Q: What does r2SCAN+rVV10 give for bis(cyclopentadienyl)ruthenium adsorbed on a full inhibitor layer of 3-hexyne (bound by hexyne → C6H9* + ½ H2; 2.8 per nm²), less one molecule per cell, on clean (100)-oriented TiN surface (slab cell with a surface area of 1.78 nm²) (remark: not checked against measurements)?
A: The molecular adsorption energy (negative if bound) is -0.93 eV.

Q: What does r2SCAN with HSE06 band edges give for Si-site Ge in alpha-Si3N4 (No. 159) (Wyckoff 6c, CN = 4 (N), d_avg = 1.74 Å, growth conditions minimizing the formation energy, with μ_Ge − μ_Ge(element) = 0 eV and μ_Si − μ_Si(element) = -1.6 eV) (remark: not checked against measurements)?
A: The formation energy with Fermi level at valence band top (charge 0) is 1.07 eV, the formation energy with Fermi level at valence band top (charge -1) is 6.81 eV, the formation energy with Fermi level at valence band top (charge -2) is 11.01 eV and the formation energy with Fermi level in mid gap is 1.07 eV.

Task: estimate the PBEsol on r2SCAN+rVV10 geometries result for an unsupported 5-cation-layer Hf0.5Zr0.5O2 (011) slab cleaved from the monoclinic P21/c phase (Hf planes alternating with Zr planes, no capping or adsorbates) (remark: not checked against measurements).
Answer: surface energy (mean of both faces) 1.70 J/m², energy relative to the bulk monoclinic (P21/c) phase 799.4 meV per cation and magnitude of the difference between its faces' vacuum levels 0.38 eV

Task: estimate the HSE06 on r2SCAN geometries result for an O atom (neighbours Ga at 1.95 Å (which has 4 O), Ga at 1.96 Å (3 O), Zn at 1.97 Å (4 O), Zn at 2.15 Å (4 O); 1.69 Å from the defect) at an O vacancy holding one H (charge 0; as H on metal; the missing O was bonded to 3 Ga; nearest metals Ga at 1.7 Å, Ga at 1.9 Å, Ga at 2.1 Å, Zn at 2.6 Å and Zn at 3.4 Å) in Ga-Zn-O in the amorphous phase (Ga:Zn at. ratio 1:2) (remark: not checked against measurements; a learned potential made the glass; it may ionize in a larger cell; this form is never the stable one in HSE06).
Answer: isotropic ¹⁷O hyperfine coupling -76.0 MHz, principal ¹⁷O hyperfine value (smallest in size) -65.2 MHz, principal ¹⁷O hyperfine value (middle in size) -65.9 MHz and principal ¹⁷O hyperfine value (largest in size) -96.8 MHz